First-principles data

According to DFT-PBEsol, SrZrAs2O8 in C2/m has an elastic Debye temperature θ$_D$ of 380.8 K.